First-principles data

Task: estimate the transition-state theory with Eckart tunneling on r²SCAN-D4//ωB97X-D3(BJ) result for the homogeneous gas-phase protolytic reaction between BCl2I and HI producing BClI2 and HCl (remark: the same calculation in ωB97M-V missed its lab check on rates).
Answer: log10 k at 100 °C (high-pressure limit, k in cm³ molecule⁻¹ s⁻¹) -25.3, log10 k at 200 °C (high-pressure limit, k in cm³ molecule⁻¹ s⁻¹) -22.7, log10 k at 300 °C (high-pressure limit, k in cm³ molecule⁻¹ s⁻¹) -21.0 and log10 k at 400 °C (high-pressure limit, k in cm³ molecule⁻¹ s⁻¹) -19.7

Task: estimate the hybrid DFT (HSE06) result for mercury on the silicon site in zincblende Si0.5Ge0.5 (an ordered alloy, charge 0, spin 1, about C3v symmetry, nucleus: Si with 4 Ge at 2.36 to 2.41 Å, 2.36 Å from the atom with the most spin, mean of 3 alike) (remark: the ground state is unsure).
Answer: site spin magnetisation (Voronoi-cell integration) 0.010 electrons, atomic s spin population ρ_s (PAW sphere) -0.001 electrons, p-orbital spin population in the atom's PAW sphere 0.001 electrons and d-projected spin magnetization within the atom's PAW sphere 0.002 electrons

Task: estimate the harmonic transition-state theory on rev-vdW-DF2 result for H atom transfer from adsorbed CH3CHC to the Si-terminated Mo5Si3(110) surface, leaving CH2CHC* (remark: this method missed its lab check on barriers).
Answer: log10 k_f(200 °C) in s⁻¹ 2.1, log10 k_f(300 °C) in s⁻¹ 3.9, log10 k_f(400 °C) in s⁻¹ 5.3 and lg(k_rev/s⁻¹) at 300 °C, site-normalised, unit coverages 3.6

Task: estimate the ωB97M-V/C-PCM//B3LYP-D4 result for the aqueous cleavage of the Si-F bond of Si(OH)3-F by water (helped by H3PO4) (3 further explicit waters, etchant at 1 mol/L, associative path) (remark: this method missed its lab check).
Answer: G(first intermediate, adduct) − G(separated reactants) at 25 °C 37.1 kJ/mol and Gibbs free energy change from the separated reactants to the product complex at 25 °C 35.3 kJ/mol

Task: estimate the RPBE//rev-vdW-DF2 result for the reaction SiH2Cl2* → SiHCl2* + H* on Ni-terminated δ-Ni2Si(100) (axes b < a < c) precovered with 2.9 PF3 per nm² (1.05 nm² cell) (remark: the layer rearranges into a higher form than its reference, and a lower one may exist; it may split as it lands).
Answer: activation barrier relative to the adsorbed reactant 0.05 eV

Q: What does DFT (PBEsol) give for BaTiO3 (perovskite, 8 f.u. cell, 4 Pb in place of Ba) (one quasirandom cell at its zero-stress lattice parameters, P42mc space group, pseudocubic axes ordered a ≤ b ≤ c) (remark: not checked against measurements; includes local shifts around the defects)?
A: The mean Ti polar displacement along the a axis is 0.000 Å, the avg. Ti polar shift ∥ b is 0.000 Å and the mean Ti polar displacement along the c axis is 0.243 Å.

Task: estimate the r²SCAN+rVV10 result for the band of the antisymmetric C-H stretch of CH3 bonded to Al (4 modes per cell) at the reacting site after the step O-SiMe3* + AlMe3 → O-AlMe2* + SiMe4 (earlier: SiMe3(NMe2) binds at O-H and loses NMe2 as HNMe2) on SiO2(101) (α-cristobalite, 4.9 single silanols/nm²) (supercell cross-section 1.6 nm²) (remark: the product may have lower forms).
Answer: average bond length for the stretching mode 1.097 Å and longitudinal interatomic force constant (Cartesian IFC) of the bond 29.4 eV/Å²

Q: What does hybrid DFT (HSE06) give for nickel on the aluminum site in zincblende AlAs in No. 216 (neutral defect with 3 unpaired electrons)?
A: The nearest-neighbor Ni–As distance is 2.39 Å, the Ni–As stretching force constant for the nearest As atom is 5.1 eV/Å², the Ni–As distance (2nd to 4th nearest As atoms) is 2.40 Å and the radial force constant k_r between Ni and each of the 2nd to 4th closest neighbouring As atoms is 4.2 eV/Å².

Task: estimate the hybrid DFT (HSE06) result for gold on the gallium site in zincblende GaP (energetically preferred configuration in each charge state) (remark: the spin is unsure; not checked against measurements).
Answer: ε(0/-1) − E_VBM at ΔV/V = -1.5% (hydrostatic) 0.554 eV, ε(0/-1) − E_VBM at ΔV/V = +1.5% (hydrostatic) 0.558 eV, charge transition level ε(0/-1) relative to the VBM at -2% biaxial strain in the (001) plane, most favorable defect orientation 0.527 eV, charge transition level ε(0/-1) relative to the VBM at +2% biaxial strain in the (001) plane, most favorable defect orientation 0.357 eV, Fermi level above E_V at which the stable charge state changes between 0 and -1, for the lowest-energy defect orientation at -1% strain under uniaxial stress along [110] 0.471 eV and Fermi level above E_V at which the stable charge state changes between 0 and -1, for the lowest-energy defect orientation at +1% strain under uniaxial stress along [110] 0.543 eV

Task: estimate the LC-ωPBE-D3(BJ)/SMD//B3LYP-D4 result for the HF + Si(OH)3(SiH2PH2) reaction yielding SiF(OH)3 + SiH3(PH2) in water (pure water as a continuum only, non-dissociated solutes at 1 mol/L) (remark: checked against only a few measurements; the continuum hydrates HF too weakly).
Answer: Gibbs free energy of reaction at 25 °C -146.0 kJ/mol

Task: estimate the hybrid DFT (HSE06) result for a substitutional fluorine impurity (F_O) in an amorphous oxide of In and Ga in the atomic ratio 2:1 (O site with d(O–Ga) = 1.84 Å and d(O–In) = 2.11, 2.20 Å in the defect-free cell) (remark: a learned potential made the glass; not checked against measurements; one site in one model).
Answer: Fermi level, counted upwards from the conduction band minimum, at which the ion takes two electrons and parts into a neutral O vacancy and a distant ion (charge +1) 0.99 eV

Q: What does hybrid DFT (HSE06) give for an O vacancy with added S near the interface of amorphous HfO2 on amorphous InGa3Zn2O8 (0.2 Å into the amorphous HfO2 from interface 1) (remark: one site in one model; includes a wider rearrangement of the stack; a lower structure may be missing; the passivant doesn't stay bonded at the defect; an unsure charge correction; not checked against measurements)?
A: The passivation energy ΔE_pass relative to solid orthorhombic S8 (negative = exothermic), E_F at midgap of amorphous InGa3Zn2O8 is -4.16 eV and the passivation reaction energy (negative if exothermic) from H2S, releasing H2, Fermi level at mid-gap of amorphous InGa3Zn2O8 is -3.74 eV.

Task: estimate the r²SCAN+rVV10 result for hydroxyl-terminated monoclinic-phase ZrO2(001) carrying 7.5 bridging OH groups per nm², after 3.7 OH groups per nm² were each replaced by one F (1.07 nm^2 surface supercell).
Answer: Bader charge state (average net charge) of newly added F attached to 2 Zr -0.77 e and d(F-Zr), mean for added F bonded to 2 Zr 2.146 Å

Q: What does DFT (r2SCAN) give for a Zn atom (bonded to 3 O; to 4 O without the defect; 1.79 Å from the defect) at an O vacancy holding one H (charge -1; as H on metal; the missing O was bonded to 4 Zn; nearest metals Zn at 1.8 Å, Zn at 1.8 Å, Zn at 2.0 Å, Zn at 2.2 Å and Ga at 3.1 Å) in amorphous Ga-Zn-O with Ga:Zn = 1:2 (remark: such values missed their lab check; a learned potential made the glass; it may ionize in a larger cell; metals trap two of the electrons, and in HSE06 such forms are almost never as stable as charge +1)?
A: The nuclear quadrupole coupling constant C_Q of ⁶⁷Zn is -21.9 MHz and the electric-field-gradient (EFG) asymmetry η is 0.30.

Q: What does optB88-vdW//rev-vdW-DF2 give for the reaction TiCpCl3* → TiCl3* + (Cp)* on Si-terminated C54-TiSi2(111) precovered with 3.7 N(CH3)2 per nm² (cell cross-section 1.36 nm^2) (remark: the same calculation in rev-vdW-DF2 missed its lab check on clean surfaces' barriers; the surface itself rearranges; the layer rearranges into a higher form than its reference, and a lower one may exist; a lower path may have been missed; only an estimate, as no saddle converged)?
A: The activation barrier relative to the adsorbed reactant is 3.19 eV and the transition-state energy relative to the gas-phase reactant is 2.34 eV.

Q: What does transition-state theory on RPBE//r²SCAN+rVV10 give for the reaction PH3(g) → PH2* + H* (dissociative adsorption; PH2 goes to the Ga atom and H to the As atom) at two bonded surface atoms (bare Ga and bare As) on clean GaAs(110), strained by +3.0% in its plane (1.44 nm² cell) (remark: r2SCAN+rVV10 missed its lab check on barriers)?
A: The common logarithm of the barrier-crossing frequency per free site, in s⁻¹, from the gas at 1 Torr and 400 °C is -5.4, the common logarithm of the barrier-crossing frequency per free site, in s⁻¹, from the gas at 1 Torr and 550 °C is -4.0 and the common logarithm of the barrier-crossing frequency per free site, in s⁻¹, from the gas at 1 Torr and 700 °C is -2.9.

Task: estimate the LAK on r²SCAN geometries result for an O atom (bonded to 3 Ga; 2.88 Å from the defect) at an O vacancy (charge +2; the missing O was bonded to 3 Ga; nearest metals Ga at 2.4 Å, Ga at 2.7 Å, Ga at 2.9 Å, Ga at 3.3 Å and Ga at 3.5 Å) in amorphous In-Ga-Zn oxide (In:Ga:Zn = 1:4:1) (remark: such values missed their lab check; a learned potential made the glass).
Answer: C_Q (e²qQ/h) of ¹⁷O 4.39 MHz

Q: What does HSE06 on r²SCAN geometries give for an H atom (neighbours Zn at 1.67 Å (which has 3 O), In at 2.07 Å (5 O); nearest O at 2.67 and 2.75 Å) at interstitial H (charge -1; as H on metal; nearest metals Zn at 1.7 Å, In at 2.1 Å, In at 3.0 Å, Zn at 3.3 Å and In at 3.9 Å) in amorphous In-Zn oxide (In:Zn = 2:1) (remark: such values missed their lab check, which had only other elements; a learned potential made the glass; usually not the lowest form at this charge)?
A: The C_Q(²H) is 0.042 MHz and the electric-field-gradient (EFG) asymmetry η is 0.75.

Task: estimate the harmonic transition-state theory on rev-vdW-DF2 result for the dissociation of adsorbed Ir(CH2CHCH2)(CO)3 to adsorbed Ir(CO)3 and CH2CHCH2 on the Ir(111) surface with NH preadsorbed at a coverage of 5.6 nm⁻² (cell cross-section 1.61 nm^2) (remark: this method missed its lab check on clean surfaces' barriers; a bond is so stretched that an adsorbate may be little more than its pieces; a ligand is bound by another atom than usual; the layer rearranges into a higher form than its reference, and a lower one may exist; an adsorbed state may be short-lived; the layer has a lower arrangement that the search missed; the barrier may be far too high, as the path may not begin at the reactant's lowest pose; the search may have missed a lower arrangement of the layer; the barrier may be far too high, as the top wasn't joined to the reactant; no saddle, as the path falls straight to the products; may be too fast, as any rise to the separated fragments isn't counted).
Answer: log10 k_f(200 °C) in s⁻¹ 3.2, log10 k_f(300 °C) in s⁻¹ 4.8 and log10 k_f(400 °C) in s⁻¹ 6.0

Task: estimate the LC-ωPBE-D3(BJ)/SMD//B3LYP-D4 with no outer waters result for the aqueous [GeF2(OH)2(H2O)2]/[GeF2(H2O)] couple, [GeF2(OH)2(H2O)2] + 2 H⁺ + 2 e⁻ ⇌ [GeF2(H2O)] + 3 H2O (remark: the same calculation in ωB97M-V/SMD missed its lab check; the method's mean absolute error on like measurements is 0.44 V).
Answer: standard electrode potential vs SHE -0.02 V

Q: What does DFT (r2SCAN) give for an O atom (bonded to 1 In and 2 Ga; to 1 In, 1 Ga and 1 Zn without the defect; 2.08 Å from the defect) at an O vacancy (charge +2; the missing O was bonded to 1 In, 2 Ga and 1 Zn; nearest metals Ga at 2.1 Å, Ga at 2.3 Å, In at 2.7 Å, Ga at 3.0 Å and Zn at 3.0 Å) in a-In–Ga–Zn–O with cation ratio In:Ga:Zn = 2:1:1 (remark: not checked against measurements; a learned potential made the glass; includes a lasting rearrangement of the glass; without the cell's charged background, about 0.2 eV higher per unit of positive charge; with the core hole its sign may differ)?
A: The ΔE_B(O 1s, initial state) with respect to the pristine-film O average is 0.38 eV and the O 1s BE shift (initial state only, same atom, defective minus pristine) is 0.24 eV.

Task: estimate the hybrid DFT (HSE06) result for the antimony-arsenic pair (Sb(Ge)–As(Ge)) in Ge-I (energetically preferred configuration in each charge state) (remark: the pair may not be bound).
Answer: ε(+2/0) − E_VBM at ΔV/V = -1.5% (hydrostatic) 0.429 eV, ε(+2/0) − E_VBM at ΔV/V = +1.5% (hydrostatic) 0.446 eV, charge transition level ε(+2/0) relative to the VBM at -2% biaxial strain in the (001) plane, most favorable defect orientation 0.314 eV, charge transition level ε(+2/0) relative to the VBM at +2% biaxial strain in the (001) plane, most favorable defect orientation 0.267 eV, Fermi level above E_V at which the stable charge state changes between +2 and 0, for the lowest-energy defect orientation at -1% strain under uniaxial stress along [110] 0.356 eV and Fermi level above E_V at which the stable charge state changes between +2 and 0, for the lowest-energy defect orientation at +1% strain under uniaxial stress along [110] 0.388 eV

Q: What does r²SCAN molecular dynamics give for the recoil ejection of TiF from the surface of bare TiN(100) + 1.4 F/nm² (8.762 eV center-of-mass recoil of TiF along the outward normal, with its Ti atom 1.83 Å below the highest atom and 5 Ti-N bonds to the substrate, cell area 0.71 nm², T = 0 K, one trajectory)?
A: The PE gain (t = 10.25 fs) is 0.71 eV, the PE gain (t = 22 fs) is 2.44 eV, the PE gain (t = 35.47 fs) is 4.57 eV, the PE gain (t = 51.57 fs) is 5.73 eV, the PE gain (t = 74.03 fs) is 6.93 eV and the PE gain (t = 104.9 fs) is 7.51 eV.

Task: estimate the ωB97M-V/SMD//B3LYP-D4 result for peracetic acid/HF-mediated oxidation of the Ge-Ge bond of Ge(GeH3)2(OH)-GeH3 (cluster model for Ge) in water (3 extra waters included explicitly, relative to the preassociated etchant at 1 M, multistep oxidation path) (remark: this method missed its lab check; probably too high, as this functional overestimates saddles with a long O-O bond; ωB97M-V's barriers for Ge and SiGe are far above those from measured etch rates).
Answer: Gibbs free energy of activation ΔG‡ at 25 °C for the greatest climb from the reactants or any previously reached minimum 100.9 kJ/mol and log10 of the pseudo-first-order Eyring rate constant per bond in s⁻¹ at 25 °C and 1 mol/L preassociated etchant -4.9